[PBEsol+D3(BJ)] PbHgSeTe (Pmm2): heat of formation = -0.05 eV atom⁻¹